Computed values

Tl<sub>2</sub>CdCl<sub>4</sub> (#55) / r²SCAN+rVV10 / cell volume per atom 28.0 Å3/atom
Cr<sub>4</sub>Mn<sub>2</sub>Ga<sub>3</sub>C<sub>3</sub> (#15) / DFT-r2SCAN / ρλ along the worst axis 156 ×10⁻¹⁶ Ω m²
PdCu<sub>3</sub>Au<sub>3</sub> (#148) / DFT-r2SCAN / Pd 4d projected DOS at the Fermi level (states/eV per Pd atom) 0.31 / Cu 3d projected DOS at the Fermi level (states/eV per Cu atom) 0.11 / Au 5d projected DOS at the Fermi level (states/eV per Au atom) 0.085
Pr<sub>2</sub>Sc<sub>3</sub>Si<sub>4</sub> (#62) / DFT-r2SCAN / plasma frequency 1.48 eV / square root of the mean-square Fermi velocity 1.54 ×10⁵ m/s / product of resistivity and mean free path 38.2 ×10⁻¹⁶ Ω m² / minimum unscreened plasma frequency 1.34 eV / maximum plasma frequency 1.69 eV / resistivity × MFP along the best axis 30.9 ×10⁻¹⁶ Ω m²
Zr<sub>2</sub>Ni<sub>4</sub>Al<sub>3</sub> (#64) / DFT-r2SCAN / heat of formation -0.57 eV per atom
Tm<sub>5</sub>Ru<sub>2</sub> (#15) / DFT-r2SCAN / D(E<sub>F</sub>) 0.68 per eV per atom
BaRh4B4 (P42/n) / DFT-r2SCAN / unscreened free-electron (Drude) plasma energy 2.96 eV / smallest principal Drude plasma energy ħω_p 2.02 eV / lowest bulk plasmon energy 18.77 eV / total solar absorptance of an opaque surface 48 % / VLT (10 nm film) 24 % / width of the hyperbolic region 0.00 eV
BaZnF<sub>4</sub> (barium zinc fluoride) (#62) / r²SCAN shifted to the HSE06 gap / direct absorption edge (α = 1 μm⁻¹) 8.21 eV / calculated excess of the optical onset over the energy gap 1.19 eV / direct absorption edge (α = 10 μm⁻¹) 8.78 eV / 589 nm absorption coefficient due to k-conserving transitions 0.00 per μm / ideal solar conversion efficiency of a 0.5 micron thick PV cell without phonon-assisted absorption 0.0 %